DFT results

formula & system & method & remark & axial ¹⁸³W hyperfine coupling b (A∥ = a + 2b) [MHz] \\
\hline
monoclinic hafnium dioxide & W-Sc pair (W$_{Hf}$–Sc$_{Hf}$), charge -1, spin 1, about C1 symmetry, nucleus: W with 7 O at 1.99 to 2.21 Å, part of the defect and with the most spin & DD-PBE0 on HSE06 geometries & transition-metal guests' couplings missed their lab check; the orbital term is left out, and may be large; the isotropic part lacks core polarization & 10.2 \\